Computed values

Mg₄TeS₃O₁₆ [P-43m, No. 215]; PBEsol (remark: doubtful: the cell and its end members may not have kept one structure); energy of mixing from MgSO4 and MgTeO4 in the F-43m structure 12.39 meV/atom